Calculated properties

crystal & space group & case & theory & remark & defect formation enthalpy ΔHf [eV] \\
\hline
alpha-sodium aluminate & - & neutral vacancy on the Na sublattice (VNa), (0001) biaxial strain ε = +1.2% (indexed on the ordered crystal's axes), 28 atoms per cell, elemental reference states & LAK & doubtful: it includes the strain energy of another functional's geometry & 4.15 \\
CrO3 & Ama2 & neutral O vacancy (site 1 of 3), 32-atom cell, O-rich & r2SCAN+rVV10 & doubtful & 1.21 \\